Simulation summary

Formula & Symmetry & Case & Method & Remark & Result \\
\hline
bare copper(111) & - & reaction CoCp2 → Co(C5H5)* + C5H5* (CoCp2 = bis(cyclopentadienyl)cobalt), at a gas pressure of 10 Pa, in a 0.88 nm² simulation cell & transition-state theory on optB88-vdW//r2SCAN+rVV10 & r2SCAN+rVV10 missed its lab check on sticking probabilities; a higher saddle may lie on the way; an unconfirmed saddle; crowded by its periodic images; the product can fall back, so it assumes a further step that takes 1 s; with estimated vibrations & log10 of the site-normalized net reaction rate in s⁻¹ at 150 °C, with competing channels neglected -7.3; log10 of the site-normalized net reaction rate in s⁻¹ at 250 °C, with competing channels neglected -5.8; log10 of the site-normalized net reaction rate in s⁻¹ at 350 °C, with competing channels neglected -5.3; log10 of the site-normalized net reaction rate in s⁻¹ at 450 °C, with competing channels neglected -6.4 \\
amorphous Ga-Zn-O with Ga:Zn = 1:5 & - & O atom (bonded to 1 Ga and 3 Zn at 1.88 to 2.28 Å), quenched, defect-free, sample ID 1 & HSE06 on r2SCAN geometries & such values missed their lab check; a learned potential made the glass & ¹⁷O QCC (C_Q) 3.52 MHz \\
Si₀.₅Ge₀.₅(100)-(2×1) with one H on each dimer atom, after exchanging 4.9 H per nm² for Cl & - & surface unit cell of 1.23 nm² & r2SCAN+rVV10 & one random arrangement of the alloy & mean atoms-in-molecules (AIM) charge by Bader partitioning for added Cl with Si coordination number 1 -0.76 e; mean length of the Cl-Si bonds formed by added Cl with Si coordination number 1 2.059 Å \\
gas-phase reaction WHF5 → WF4 + HF & - & - & ωB97M-V//PBE0-D3(BJ) & not checked against measurements & ΔH_298K for the reaction 76.8 kJ mol⁻¹; G(products) − G(reactants) at 298 K and 1 bar 33 kJ mol⁻¹; G(products) − G(reactants) at 500 K and 1 bar 3 kJ mol⁻¹; G(products) − G(reactants) at 700 K and 1 bar -27 kJ mol⁻¹ \\
low-density amorphous structure of InGaZnO₄ at 5.24 grams per cubic centimetre & - & Ga atom (bonded to 4 O; 3.70 Å from the defect) at interstitial H (charge +1; as a hydroxyl; nearest metals Zn at 2.6 Å, In at 2.6 Å, In at 2.7 Å, Zn at 2.9 Å and Zn at 3.1 Å) & r²SCAN & not checked against measurements; a learned potential made the glass; without the cell's charged background, about 0.2 eV higher per unit of positive charge; with the core hole its sign may differ & initial-state Ga 1s core-level binding energy shift relative to the Ga average in the defect-free film 0.30 eV; change in the atom's initial-state Ga 1s binding energy on introducing the defect 0.11 eV \\
non-crystalline HfO₂ with 6.7 surface OH groups per square nanometer & - & reaction O-H* + SiH3Me → O-SiH2Me* + H2 (SiH3Me = methylsilane), 1.19 nm² surface unit cell & optB88-vdW//r2SCAN+rVV10 & r2SCAN+rVV10 missed its lab check on barriers; one patch of a glass that a learned potential made; other bonds change too & surface reaction barrier starting from the adsorbed state 0.83 eV; ΔETS (vs. separated reactants) 0.19 eV \\
CsCl-type YAl & - & r2SCAN-relaxed structure & PBEsol + Boltzmann transport with a constant mean free path & not checked against measurements & three-axis average of the transverse orbital MR at a field-mean free path product of 100 T nm 0.66 %; three-axis average of the transverse orbital MR at a field-mean free path product of 1000 T nm 40 %; longitudinal orbital magnetoresistance Δρ/ρ at Bℓ = 100 T nm, averaged over three axes 0.080 %; longitudinal orbital magnetoresistance Δρ/ρ at Bℓ = 1000 T nm, averaged over three axes 1.5 % \\
YNiGa4 & Cmcm & r2SCAN structure, axes a < c < b & LAK + Boltzmann transport with a constant mean free path & the same calculation in r2SCAN missed its lab check & ordinary low-field Hall coefficient RH for B ∥ a at 295 K (negative for electrons) 1.07 ×10⁻¹⁰ m³/C; ordinary Hall effect (OHE) coefficient in a weak b-axis magnetic field at 295 K (negative for electrons) 2.61 ×10⁻¹⁰ m³/C; low-field ordinary Hall coefficient RH at 295 K for B ∥ c 3.62 ×10⁻¹⁰ m³/C; ordinary Hall coefficient R0 in the weak-field limit at 295 K, averaged over directions (negative for electron-like carriers) 2.43 ×10⁻¹⁰ m³/C \\
clean strained-Si (001) surface (2×1, −1.5% in-plane strain) & - & reaction As (adatom) + Si (top layer) → As (top layer) + Si (adatom) (incorporation of an adatom), surface cell area 2.29 nm² & r2SCAN+rVV10 & not checked against measurements & incorporation energy ΔE (exothermic negative) -0.44 eV \\
SiC & P6₃mc, No. 186 & nitrogen on the carbon sublattice at the C core of a basal 30° Shockley partial, 4H polytype, Burgers vector 1/3⟨1-100⟩, line along ⟨11-20⟩, glide plane (0001), core structure: glide set, with its core atoms paired along the line, one defect per 12.3 Å of line & r²SCAN & this method missed its lab check in Si & dislocation binding energy with the Fermi level at the middle of the band gap, positive if attractive, defect charge +1 in the bulk and 0 at the dislocation core 1.72 eV; defect–dislocation binding energy for q = +1, positive for attraction 0.42 eV \\
otherwise H-covered Si(001)-2×1 & - & reaction Cl* + H* → HCl(g) (recombinative desorption; both atoms leave one Ge atom) with both atoms from the first of two neighbouring top atoms that aren't dimerised (GeH-Cl and GeH-H), 2.36 nm² cell & ωB97M-V//r2SCAN+rVV10 with a CCSD(T) cluster correction & not checked against measurements & energy of reaction to the separated products 1.60 eV; energy change of reaction up to the adsorbed products 1.41 eV; desorption energy of the gaseous product 0.20 eV \\
amorphous multicomponent oxide with In, Ga and Zn cations in a mole ratio of 3:1:2 & - & O atom (bonded to 3 Ga; 3.04 Å from the defect) at an O vacancy (charge +2; the missing O was bonded to 2 In and 1 Ga; nearest metals In at 2.3 Å, In at 2.4 Å, Ga at 2.6 Å, Zn at 3.4 Å and Ga at 3.5 Å) & r²SCAN & such values missed their lab check; a learned potential made the glass & ¹⁷O QCC (C_Q) 6.53 MHz; electric-field-gradient (EFG) asymmetry η 0.19 \\